First-principles data

In3KAs2Se2 in I-4m2 / r2SCAN+rVV10 / incompressibility: 40 GPa
NbPo2 in P63/mmc / r2SCAN+rVV10 / incompressibility: 32 GPa
ThMgAu2Al in P4/nmm / r2SCAN meta-GGA / incompressibility: 95 GPa
Ba31O31HBr in C2 / r2SCAN meta-GGA / incompressibility: 66 GPa
Ta3W2Au2 intermetallic in I4/mmm / r2SCAN meta-GGA / incompressibility: 234 GPa
AgZn2AlO4 in I-42m / r2SCAN meta-GGA / incompressibility: 140 GPa
Hf2Al3YCa2O12 in I41/acd / r2SCAN meta-GGA / incompressibility: 151 GPa
pure-silica chabazite (SiO2) in R-3m / r2SCAN meta-GGA / incompressibility: 67 GPa [experiment: SiO2 (amorphous, fused silica): bulk modulus 37 GPa (298 K, adiabatic)]